Simulation summary

Crystal	Space group	Method	Result
Ag<sub>2</sub>CrO<sub>5</sub>	C2/c	DFT-r2SCAN	stiffness coefficient c<sub>46</sub> -8.9 GPa
TiRhPt<sub>4</sub>	C2/m	DFT-r2SCAN	Ti 3d projected DOS at the Fermi level (states/eV per Ti atom) 0.44; Rh 4d projected DOS at the Fermi level (states/eV per Rh atom) 1.44; Pt 5d projected DOS at the Fermi level (states/eV per Pt atom) 0.60
HfAs<sub>8</sub>O<sub>18</sub>	C2/c	r2SCAN shifted to the HSE06 gap	long-wavelength refractive index 1.87; high-frequency dielectric constant ε<sub>∞</sub> 3.48; refractive index n (λ = 589 nm) 1.90; birefringence in the long-wavelength limit 0.054; 589 nm birefringence 0.059; V-number 38
GdCu<sub>2</sub>Ge<sub>2</sub>	I4/mmm	DFT-r2SCAN	V/N 17 Å^3/atom
Ba<sub>4</sub>Mn<sub>3</sub>TiO<sub>12</sub>	R-3m	r2SCAN+U	electron effective mass in the ab plane 18 m_0
K<sub>2</sub>GaP<sub>2</sub>	P2<sub>1</sub>/c	r2SCAN+rVV10	P–P nearest-neighbor distance 2.21 Å; minimum Ga–P interatomic distance 2.27 Å; minimum K–P interatomic distance 3.17 Å
LaPt7Sb2P2	I4/mmm	DFT-r2SCAN	plasma frequency ω<sub>p</sub> 3.91 eV; v<sub>F</sub>,rms 5.89 ×10⁵ m/s; ρλ 20.6 ×10⁻¹⁶ Ω m²; plasma frequency along the direction where it is lowest 3.39 eV; highest plasma frequency ω<sub>p</sub> in any direction 4.14 eV; best-axis ρλ 18.2 ×10⁻¹⁶ Ω m²
Ti<sub>2</sub>RuPt<sub>5</sub>	Pbam	DFT-r2SCAN	Ti 3d projected DOS at the Fermi level (states/eV per Ti atom) 0.25; Ru 4d projected DOS at the Fermi level (states/eV per Ru atom) 1.03; Pt 5d projected DOS at the Fermi level (states/eV per Pt atom) 0.54